zinc blende SnGe; r²SCAN; N(E_F): 0.003 states/eV per atom
TaNbSi2 (R-3m); GGA-PBE; N(E_F): 0.619 states/eV per atom; average Fermi velocity: 5.464 10⁵ m/s
B2NSb (P3m1), -1% equibiaxial strain in (0001); GGA-PBE; N(E_F): 0.226 states/eV per atom; strain energy: 1.867 meV/atom; average in-plane normal stress (+ tensile, − compressive): -2.323 GPa
CuFe7C2 (P4/mmm); GGA-PBEsol; N(E_F): 0.536 states/eV per atom; spin polarization around the Fermi energy: -31.23 %; maximum spin magnetic moment on a single atom: 2.979 μB
SnReTe4 (P-6m2), pressurized to 3 GPa; rVV10 (remark: doubtful); N(E_F): 0.741 states/eV per atom
Ta2MoLi (Fm-3m), lattice parameters set to Ta2MoZn values; r²SCAN; N(E_F): 0.764 states/eV per atom